Simulation summary

formula; symmetry; system; method; remark; Griffith work of fracture after relaxation (both fracture surfaces together) [J/m2]
Cu; Fm3̄m; cleavage fracture on a (111) plane decorated with In_Cu substitutional defects, 9.04 In per nm² or 1 per 2 primitive cells of the plane, neutral cell, cut between atomic planes 2.06 Å apart; r2SCAN meta-GGA; not checked against measurements; 1.353